When the complex formed by the H interstitial and Si on the La site (Hᵢ–Si_La) in hexagonal lanthanum oxide (P3̄m1) (charge 0, Cs symmetry, local vibrational mode: the highest of 7) is calculated with DFT-r2SCAN, the H→D isotope shift of the defect's harmonic vibrational frequency is -311.7 cm^-1 and the ratio of harmonic wavenumbers before and after replacing the H atom in the defect with deuterium is 1.393.
When an ordered monolayer of the thiol C12H23F3S (R-SH → RS* + H*, R = 12,12,12-trifluorododecyl, H* on a surface anion) on bare rutile SnO2(110) (4.66 molecules per nm², 2 per cell) is calculated with rev-vdW-DF2 (remark: this kind of calculation missed its lab check; sensitive to the slab's thickness; such tilts were far too large), the average tilt of the tails away from the perpendicular to the surface is 34 deg.
We ran PBEsol ΔSCF on r2SCAN+rVV10 geometries on a surface O atom (bonded to 2 Hf, and to Si of the adsorbate; 0.1 Å above the adsorbate-free surface's top heavy atom) beside reacted SiF4 (split into F3Si (on Hf and O) and F (on Hf)) on clean m-HfO₂(001) (surface concentration Γ = 0.95 nm⁻²) (remark: its lab check passed, but had no case like this; the surface is metastable, as it has a lower form; other products may be lower) and found that its O 1s core ionization energy (relative to the vacuum level of the surface with no adsorbate, calibrated using one experimental peak) is 538.06 eV and its O 1s BE shift from the substrate signal is 1.87 eV.
We ran DFT-r2SCAN on the complex formed by N on the O site and Al on the Sc site (NO–AlSc) in cubic scandium oxide (charge +4, C1 symmetry, local vibrational mode: the highest of 6 found about its light atoms) (remark: its lab check passed, but had no case like this) and found that its ω_harm is 1258 cm^-1 and its harmonic frequency ω with nitrogen-15 substituted for the defect's nitrogen-14 atom is 1232 cm^-1.
We ran PBEsol on r2SCAN+rVV10 geometries on a polar o-phase (Pca21) ZrO₂ (001) layer between two grounded Co-terminated CoSi₂ (001) contacts (thickness = 8 cation planes, misfit strain applied to the fluorite-type CoSi₂ electrodes, abrupt interfaces and a single domain assumed, polarization w.r.t. nonpolar cubic fluorite) (remark: not checked against measurements) and found that its normal component of the electric field within the film (negative if directed against the polarisation) is 8.1 MV/cm.
When an O atom (bonded to 2 Ga and 1 Zn; 3.85 Å from the defect) at interstitial H (charge -1; as a hydroxyl; nearest metals Ga at 2.5 Å, Zn at 2.7 Å, In at 2.7 Å, Ga at 3.0 Å and In at 3.0 Å) in amorphous 1:4:1 indium-gallium-zinc oxide is calculated with HSE06 on r2SCAN geometries (remark: such values missed their lab check; a learned potential made the glass; it may ionize in a larger cell; metals trap two of the electrons, and in HSE06 such forms are almost never as stable as charge +1; includes a lasting rearrangement of the glass), the NQCC C_Q for ¹⁷O is 5.29 MHz.
We ran PBEsol ΔSCF on HSE06 geometries on a Si atom (bonded to 4 C at 1.79 to 1.90 Å; bonded to the added C; 5.8 Å into the 4H-SiC from the interface at the Si face (0001) of 4H-SiC) at interstitial C (charge 0; spin moment 2 μB; 6.8 Å into the 4H-SiC from the interface at the Si face (0001) of 4H-SiC) in a stack of SiO2 on the polar faces of 4H-SiC (remark: atoms' shifts narrowly missed their lab check; one small model of the interface; the mean of any spin-split line; the frozen core made Si's shifts 12% too large in test molecules) and found that its Si 2p XPS chemical shift from the mean binding energy in the defect-free 4H-SiC interior is -0.25 eV.
We ran r2SCAN ΔSCF on a Ga atom (neighbours O at 1.80, 1.84, 1.86 and 1.94 Å; nearest metal In at 3.11 Å; 3.66 Å from the defect) at an O vacancy (charge +2; the missing O was bonded to 4 In; nearest metals In at 1.8 Å, In at 2.3 Å, In at 2.5 Å, In at 2.8 Å and Ga at 3.5 Å) in amorphous In-Ga oxide (In:Ga = 2:1) (remark: not checked against measurements; a learned potential made the glass; includes a lasting rearrangement of the glass; without the cell's charged background, about 0.2 eV higher per unit of positive charge) and found that its Ga 2p BE shift vs. mean Ga BE of the defect-free film is 0.25 eV.
We ran r2SCAN ΔSCF on r2SCAN+rVV10 geometries on an O atom (bonded to H and C, and to Y of the surface) of intact adsorbed HCOOH on clean bixbyite Y₂O₃(111) surface (surface concentration Γ = 0.52 nm⁻²) (remark: its lab check passed, but had no case like this; at best metastable, as a reacted form is lower) and found that its O 1s core ionization energy (relative to the vacuum level of the surface with no adsorbate, calibrated using one experimental peak) is 537.42 eV, its O 1s BE shift from the substrate signal is 3.61 eV, its initial-state O 1s chemical shift referenced to the substrate signal is 2.05 eV and its final-state relaxation term in BE(O 1s) − BE(substrate O 1s) is 1.56 eV.
When the reaction Al(N(CH3)2)I* → Al(N(CH3)2)* + I* on Al/Cu-terminated θ-CuAl2(101) is calculated with harmonic transition-state theory on optB88-vdW//rev-vdW-DF2 (remark: the same calculation in rev-vdW-DF2 missed its lab check on barriers; the surface itself rearranges), the lg(k_fwd/s⁻¹) at 200 °C is 8.5, the lg(k_fwd/s⁻¹) at 300 °C is 9.2, the lg(k_fwd/s⁻¹) at 400 °C is 9.7 and the base-10 logarithm of the per-site reverse rate constant in s⁻¹ at 300 °C and unit coverages is 9.9.
We ran DFT-r2SCAN on B at an Ru site in a-Ru₈₀P₂₀ (avg. over sites) (remark: this method missed its lab check; a learned potential made the glass; some hops differ from the host atom's; sites were chosen for an easy hop of the host's atom) and found that its E_a(vacancy hop) − E_a(Ru self-hop), from barrier difference minus vacancy binding is 0.09 eV.
When oxygen interstitial near the heterointerface of an amorphous HfO₂ film on amorphous In₃GaZn₂O₈ (in amorphous HfO₂, 0.8 Å from interface 2, coordinated by 3 Hf and 1 Zn in charge state 0 and by 3 Hf and 1 Zn in charge state -2) is calculated with DFT-HSE06 (remark: one site in one model; this method missed its lab check), the (0/-2) charge transition level above the a-In₃GaZn₂O₈ VBM is 1.92 eV, the (0/-2) charge transition level below the CBM of amorphous In₃GaZn₂O₈ is 0.34 eV, the (0/-2) charge transition level above the a-HfO₂ VBM is 1.88 eV and the (0/-2) charge transition level below the CBM of amorphous HfO₂ is 3.67 eV.
When an N atom (bonded to 2 C and Sn, and to Ge of the surface; one of 2 alike) of intact adsorbed Sn(NMe2)4 on unpassivated germanium (100) in the p(2×2) tilted-dimer structure (surface concentration Γ = 0.78 nm⁻²) is calculated with r2SCAN on r2SCAN+rVV10 geometries (remark: at best metastable, as a reacted form is lower; less sure, as electrons probably drifted into a level that the hole pulls down), the final-state partial charge on N from Bader analysis, including the charge of the core hole is -1.20 e and the gain in QTAIM electron population of the adsorbate due to the core hole (exaggerates the charge transfer) is 0.50.
When gaseous AsMe2(NEtMe) (name: (ethylmethylamino)dimethylarsine) is calculated with ωB97M-V without VV10//ωB97X-D3(BJ) (remark: not checked against measurements), the mean static electronic polarisability is 15.6 Å³.
We ran rev-vdW-DF2 on the band of the Si-O stretch of OH bonded to Si (the higher in wavenumber of 2 such; one mode per cell) at the reacting site after the step Mg-O-H* + Hf(NMe2)4 → Mg-O-Hf(NMe2)3* + HNMe2 (earlier: MgCp2 binds at O-H and loses Cp as CpH, then H2O replaces the grafted group's Cp with OH, releasing CpH) on α-cristobalite SiO₂(101) surface with 4.9 single silanol groups per nm² (lateral cell size 1.6 nm²) (remark: such values missed their lab check in r2SCAN+rVV10; the product may have lower forms) and found that its harmonic vibrational wavenumber ν̃ is 962 cm^-1.
When Mg on Bi's site in BiSbTe3 (P2/m) (an ordered alloy) is calculated with r2SCAN+rVV10 with HSE06 band edges (remark: this method missed its lab check), the max. stable charge state q is 0.00 e and the lowest stable charge state q is -1 e.
We ran RPBE on cubic beryllium selenide (F4̄3m) (under (111)[11̄0] shear, all other stress components relaxed) and found that its shear force per unit deformed area at 21% shear strain is 7.65 GPa, its shear force per unit deformed area at 24.5% shear strain is 8.39 GPa, its shear force per unit deformed area at 28% shear strain is 8.98 GPa, its shear force per unit deformed area at 31.5% shear strain is 9.41 GPa, its shear force per unit deformed area at 35% shear strain is 9.64 GPa and its shear force per unit deformed area at 38.5% shear strain is 9.50 GPa.
When one impact of a neutral 25 eV Xe atom on initially bare Si(100), with buckled dimers (p(2×2)), after adding 13.5 F per nm² (incident along the normal, on a line that passes 0.72 Å from F 1.0 Å above the top and 1.81 Å from Si 0.2 Å below the top, slab at 0 K) is calculated with PBEsol on r2SCAN geometries (remark: not checked against measurements; a longer run might end differently; one trajectory, not a mean), the post-impact energy of the relaxed slab and all species leaving it, kinetic energy excluded, with respect to the original slab and the isolated projectile is 3.72 eV.
We ran TASK on r2SCAN geometries on InGaZnO4 (R3m) with Ge on 4% of the Zn sites (4.9×10²⁰ cm⁻³) (crystal with Ga and Zn in separate layers, periodic array of neutral dopants, at the undoped r2SCAN lattice, no spin-orbit coupling) (remark: not checked against measurements) and found that its VBM shift upon doping, with host-core alignment is -0.030 eV, its unfolded spectral weight of the valence band maximum is 85 %, its fraction of the valence band edge state on germanium is 0.0 %, its CBM shift upon doping, with host-core alignment is -0.111 eV, its remaining spectral weight at the bottom of the conduction band is 98 % and its Ge character of the CBM is 1.1 %.
When Ru diffusion along the Σ9 (221)[1-10] symmetric tilt grain boundary in fcc Ir is calculated with DFT-PBEsol (remark: the same calculation in r2SCAN missed its lab check), the E_m(Ru_Ir–V_Ir) along [11̄0] is 1.54 eV and the E_m(Ru_Ir–V_Ir) along [114̄] is 1.72 eV.
We ran r2SCAN+rVV10 on the reaction Si-C + CH3OH → Si-OCH3 + H-C of one molecule with one Si-C bond in Si₃₂C₁₆O₄₈H₃₂ supercell representing OSG (SiCOH) with one CH₂ bridge per three oxygen bridges (transition state of attack on Si (linked to 2 O, 2 C) with C leaving (linked to 2 H, 2 Si, at 107°/108°/118° to the bond), for one representative linkage of 1.88 Å) (remark: the glass is a bond-switching model) and found that its Bader charge on the attacked Si atom is 3.06 e, its Bader charge on the leaving C atom is -1.34 e, its Bader charge of the molecule-derived O is -1.30 e and its partial charge (Bader) on the transferred H is 0.50 e.
When an O atom (bonded to 4 In; 3.57 Å from the defect) at an O vacancy with one H 2.2 Å away (charge -1; as H on metal; the missing O was bonded to 4 In; the metals nearest to the vacant site are In at 1.8 Å, In at 2.0 Å, In at 2.4 Å, In at 2.6 Å and In at 3.7 Å) in amorphous 3:1:1 indium-gallium-zinc oxide is calculated with HSE06 on r2SCAN geometries (remark: such values missed their lab check; a learned potential made the glass; it may ionize in a larger cell; metals trap two of the electrons, and in HSE06 such forms are almost never as stable as charge +1), the NQCC C_Q for ¹⁷O is -2.00 MHz.
We ran DFT-r2SCAN on an O vacancy with added N near the interface of HfO2/SiO2 on Si0.75Ge0.25(001) strained to Si (0.1 Å into the amorphous SiO2 from interface 1, the upper (001) face of Si0.75Ge0.25 against SiO2) (remark: one site in one model; not checked against measurements) and found that its binding energy with respect to atomic N (positive = exothermic binding), q = 0 → 0 is 5.50 eV, its binding energy with respect to atomic N (positive = exothermic binding), q = -1 → -1 is 7.89 eV, its binding energy (BE) relative to gas-phase atomic N (E_F − E_VBM = 0 in Si₀.₇₅Ge₀.₂₅, positive means bound) is 5.50 eV, its E_b vs. free N atom (E_F = E_v + E_g/2 in Si₀.₇₅Ge₀.₂₅, > 0 if bound) is 5.69 eV and its BE w.r.t. free N atom (positive = bound, E_F at Si₀.₇₅Ge₀.₂₅ CB edge) is 5.97 eV.
We ran rev-vdW-DF2 on the reaction AlClI* → AlCl* + I* on Al-terminated D023-ZrAl3(110) (remark: this method puts whole depositions too far uphill) and found that its ΔE_r (each adsorbed species calculated separately) is 0.04 eV.
When an MFM capacitor at V = 0 (film: Pca21 Hf₀.₅Zr₀.₅O₂ (001), both electrodes: W (110)) (8 cation planes thick, ordered alloy, bcc W strained to fit the film, abrupt single-domain model, polarization counted from cubic fluorite, with Mo in place of all the outermost cations and 1 O added for each outermost cation at its top interface, polarized away from the top interface) is calculated with TASK on r2SCAN+rVV10 geometries (remark: the same calculation in HSE06 missed its lab check; sensitive to spin), the electron injection barrier at the electrode from which the polarization points away is 2.64 eV, the n-type SBH (polarization into the interface) is 2.41 eV, the hole Schottky barrier height with polarization pointing away from the interface is 2.73 eV and the Φ_p (P pointing toward the interface) is 2.96 eV.
When the reaction H₂* → 2 H* on Si-terminated tetragonal WSi₂(112) precovered with 9.6 N per nm² (simulation cell of 1.24 nm² in the surface plane) is calculated with harmonic transition-state theory on optB88-vdW//rev-vdW-DF2 (remark: the same calculation in rev-vdW-DF2 missed its lab check on clean surfaces' barriers; the surface itself rearranges; the layer has a lower arrangement that the search missed; counts from the reactant's rearranged layer; the top may be too high, as its layer is in a higher form than the reactant's; may include a further rebuilding of the surface), the base-10 logarithm of the per-site reverse rate constant in s⁻¹ at 300 °C and unit coverages is -24.5.
When the reaction Si-O + H2S → Si-SH + H-O of one molecule with one Si-O bond in porous organosilicate glass (SiCOH) with two methyl groups to three Si (modelled as Si27C18O45H54) (at one 1.63 Å bond picked for a low product, with the attacked Si bonded to 3 O and 1 C, and the leaving O to 2 Si at an angle of 151° to the bond) is calculated with transition-state theory on r2SCAN+rVV10 (remark: not checked against measurements; the glass is a bond-switching model; rough, as the saddle's unstable mode wasn't resolved; no tunnelling or back reaction), the log₁₀(k_0/s⁻¹) at 25 °C, with the zero-point term absorbed into the prefactor k_0 is 10.6, the log10 rate coefficient (s⁻¹, molecule already at the bond, 400 °C) is -3.6, the log₁₀ of the pseudo-first-order rate constant per bond in s⁻¹, in equilibrium with gas at 1 bar and 400 °C is -7.3, the log₁₀(k_0/s⁻¹) at 400 °C, with the zero-point term absorbed into the prefactor k_0 is 10.6, the log10 rate coefficient (s⁻¹, molecule already at the bond, 900 °C) is 2.5 and the log₁₀ of the pseudo-first-order rate constant per bond in s⁻¹, in equilibrium with gas at 1 bar and 900 °C is -2.0.
We ran RPBE on NiAl (Pm-3m) (in tension along [221], other stresses relaxed) and found that its tensile Cauchy stress σ at a strain of 1% is 2.14 GPa, its tensile Cauchy stress σ at a strain of 2.5% is 5.16 GPa, its tensile Cauchy stress σ at a strain of 5% is 9.58 GPa and its tensile Cauchy stress σ at a strain of 7.5% is 13.1 GPa.
We ran ωB97M-V with measured sublimation enthalpies on the reaction WCl6(g) + (CH3)3CNH2(g) → W(s) + CH3CCH(g) + HCN(g) + 6 HCl(g) (remark: this method missed its lab check) and found that its reaction enthalpy at 298 K is 4.30 eV.
When an ordered monolayer of the alkyne C8H6 (R-C≡CH → RCC* + ½ H2, R = phenyl) on bare Rh(111) (4.6 molecules per nm², 2 per cell) is calculated with optB88-vdW on rev-vdW-DF2 geometries (remark: not checked against measurements), the ΔE_rxn per molecule (vs uncoated surface + gas, negative if favourable) is -2.19 eV.
We ran r2SCAN+rVV10 on the band of the bend of OH bonded to Ga and In (mixed with the Al-O stretch of O bonded to Al and two Zn; the 3rd highest in wavenumber of 3 such; one mode per cell) at the reacting site after the step O-H* + O-AlCl2* → (O)2AlCl* + HCl (earlier: AlCl3 monomer binds at O-H and loses Cl as HCl) on amorphous InGaZnO₄ with 6.9 OH/nm² (lateral cell size 1.2 nm²) (remark: such values missed their lab check in r2SCAN+rVV10; one small patch, and a learned potential made the glass; other bonds also changed, which the equation doesn't show; the product may have lower forms) and found that its harmonic vibrational wavenumber ν̃ is 810 cm^-1.
When the gas-phase reaction ZnMe(OEt) → Zn(OEt) + Me is calculated with a collision-limit estimate on r2SCAN-D4//PBE0-D3(BJ) (remark: not checked against measurements), the common logarithm of an upper bound on the high-pressure-limit rate constant in s⁻¹ at 400 °C is -4.8.